First-principles data

We ran r2SCAN+rVV10 on La$_5$Sb$_4$Te in Immm and found that its shear modulus is 33 GPa and its Young's modulus (Y) is 84 GPa.
We ran DFT (r2SCAN) on SmPt2Zn3 in P6/mmm and found that its shear modulus is 53 GPa and its Young's modulus (Y) is 140 GPa.
When Ta$_6$V$_7$ in R$\bar{3}$m is calculated with DFT (r2SCAN), the shear modulus is 55 GPa and the Young's modulus (Y) is 151 GPa.
We ran r2SCAN+rVV10 on AgBi$_2$S$_3$Cl in P2$_1$/m and found that its shear modulus is 21 GPa and its Young's modulus (Y) is 55 GPa.
When NaB$_6$ in Pm$\bar{3}$m is calculated with DFT (r2SCAN), the shear modulus is 88 GPa and the Young's modulus (Y) is 219 GPa.
When In$_2$IrO$_6$ in P321 is calculated with DFT (r2SCAN), the shear modulus is 61 GPa and the Young's modulus (Y) is 164 GPa.
When Li$_2$ZnSnTe$_4$ in I$\bar{4}$2m is calculated with r2SCAN+rVV10, the shear modulus is 13 GPa and the Young's modulus (Y) is 34 GPa.
We ran DFT (r2SCAN) on Sr3B2N4 in Pm-3m and found that its shear modulus is 38 GPa and its Young's modulus (Y) is 97 GPa.
When Ca5Y3Mn3Ti5O24 in P1 is calculated with r2SCAN+U, the shear modulus is 78 GPa and the Young's modulus (Y) is 204 GPa.
We ran r2SCAN+rVV10 on MgBeSi$_2$P$_4$ in I$\bar{4}$2m and found that its shear modulus is 53 GPa and its Young's modulus (Y) is 132 GPa.
We ran r2SCAN+U on Ca$_3$Co$_{16}$GaO$_{32}$ in P1 and found that its shear modulus is 59 GPa and its Young's modulus (Y) is 150 GPa.
When Li$_2$Ga$_7$ in Cm is calculated with r2SCAN+rVV10, the shear modulus is 45 GPa and the Young's modulus (Y) is 107 GPa.
We ran DFT (r2SCAN) on YBiRu$_2$O$_7$ in Imma and found that its shear modulus is 88 GPa and its Young's modulus (Y) is 228 GPa.
When Sc$_{35}$FeSb$_{18}$P$_{18}$ in P3m1 is calculated with DFT (PBEsol), the shear modulus is 39 GPa and the Young's modulus (Y) is 101 GPa.
We ran DFT (r2SCAN) on Ti$_7$S$_{12}$ in P$\bar{1}$ and found that its shear modulus is 45 GPa and its Young's modulus (Y) is 109 GPa.
When Er$_3$Mn$_2$Co$_7$ in R$\bar{3}$m is calculated with DFT (r2SCAN), the shear modulus is 36 GPa and the Young's modulus (Y) is 98 GPa.
When TiMo$_7$ in P4/mmm is calculated with DFT (r2SCAN), the shear modulus is 109 GPa and the Young's modulus (Y) is 285 GPa.
We ran r2SCAN+rVV10 on RhCd$_7$Zn$_8$Sn$_{16}$Sb$_{32}$ in P$\bar{4}$ and found that its shear modulus is 18 GPa and its Young's modulus (Y) is 47 GPa.
We ran DFT (r2SCAN) on GaSiTe in R$\bar{3}$m and found that its shear modulus is 18 GPa and its Young's modulus (Y) is 44 GPa.
We ran DFT (r2SCAN) on CaFe$_5$As$_3$ in P2$_1$/m and found that its shear modulus is 56 GPa and its Young's modulus (Y) is 142 GPa.
We ran DFT (r2SCAN) on ScAlN2 in Pna21 and found that its shear modulus is 67 GPa and its Young's modulus (Y) is 177 GPa.
We ran DFT (r2SCAN) on HgInGaS$_4$ in I$\bar{4}$ and found that its shear modulus is 18 GPa and its Young's modulus (Y) is 46 GPa.
We ran DFT (r2SCAN) on Ni$_2$Be in I4/mmm and found that its shear modulus is 106 GPa and its Young's modulus (Y) is 272 GPa.
We ran DFT (r2SCAN) on NaTl-type LiCd in Fd$\bar{3}$m and found that its shear modulus is 18 GPa and its Young's modulus (Y) is 47 GPa.
We ran r2SCAN+rVV10 on PbFCl-type strontium fluorochloride and found that its shear modulus is 30 GPa and its Young's modulus (Y) is 76 GPa.
When AlGeTe$_3$ in P$\bar{3}$1m is calculated with r2SCAN+rVV10, the shear modulus is 17 GPa and the Young's modulus (Y) is 42 GPa.
We ran DFT (r2SCAN) on Li$_3$SnB$_5$O$_{10}$ in P$\bar{1}$ and found that its shear modulus is 20 GPa and its Young's modulus (Y) is 50 GPa.
When Ta$_5$Mo$_4$Mn in C2/m is calculated with DFT (r2SCAN), the shear modulus is 93 GPa and the Young's modulus (Y) is 241 GPa.
We ran r2SCAN+rVV10 on K$_2$Cu$_2$ZrTe$_4$ in Fmm2 and found that its shear modulus is 15 GPa and its Young's modulus (Y) is 39 GPa.
We ran DFT (r2SCAN) on Fe$_8$Ga in R$\bar{3}$ and found that its shear modulus is 75 GPa and its Young's modulus (Y) is 197 GPa.
We ran DFT (r2SCAN) on CaZr3O in Cmcm and found that its shear modulus is 43 GPa and its Young's modulus (Y) is 108 GPa.
We ran DFT (r2SCAN) on SrCaMnO$_4$ in I4mm and found that its shear modulus is 89 GPa and its Young's modulus (Y) is 223 GPa.